Compound & Space group & System & Functional & Remark & Result \\
\hline
Sc$_3$Ag$_4$ & I4/mmm & (001) surface, Sc termination above Ag, Ag, Sc and Ag & r2SCAN meta-GGA & - & outer atoms move out from slab middle (Sc) -0.09 Å \\
low quartz (SiO$_2$) & - & magnesium-magnesium pair (MgSi–MgSi) & HSE06 hybrid DFT & Mg_Si–Mg_Si can rearrange into a lower defect; shallow levels aren't counted & highest stable charge 0 e \\
UO$_2$(SeO$_3$) & P2$_1$/m & (10$\bar{1}$) surface, Se (out of O$_2$Se) termination above 2 O, 2 O (out of O$_2$Se) and O, from the bulk band edges & r2SCAN+rVV10 & - & ionization energy 7.28 eV \\
rhodonite (MnSiO$_3$) & - & - & r2SCAN+U & - & magnetic moment 0.20 μB per atom \\
thortveitite-type Sc2Ge2O7 & C2/m & - & r2SCAN meta-GGA & - & volume 12.5 Å³ per atom \\
ordered AlSb$_{0.25}$As$_{0.75}$ & P$\bar{4}$3m & (210) surface, Al termination above 2 As, from the bulk band edges & r2SCAN+rVV10 & - & electron affinity 4.23 eV \\
Ba$_2$GeSe$_2$S$_2$ & P2$_1$/m & (001) surface, Ba termination above S & r2SCAN+rVV10 & - & outer atoms move out from slab middle (Ba) -0.36 Å \\
SrNi$_2$Ge$_2$ & I4/mmm & (101) surface, a half-occupied layer of Sr termination above Ni & r2SCAN meta-GGA & - & work function 2.50 eV \\
α-GaPO$_4$ & P3$_1$21 & gallium-site magnesium (MgGa) & r2SCAN with HSE06 band edges & further charges may be stable & unpaired electrons (charge 0) 1; unpaired electrons (charge -1) 0.00 \\
ordered Mg$_{0.5}$Cd$_{0.5}$Te & Pmc2$_1$ & (010) surface, CdTe termination above MgTe & r2SCAN+rVV10 & - & surface energy 0.35 J/m² \\
BaLaAgTe3 & Cmcm & (010) surface, ending in Ba over 2 Te, from the bulk band edges & HSE06 hybrid DFT & - & electron affinity 2.05 eV \\
fcc Cs & - & (100) surface, Cs termination above Cs & r2SCAN meta-GGA & - & tensile surface stress averaged over directions 0.1 N/m \\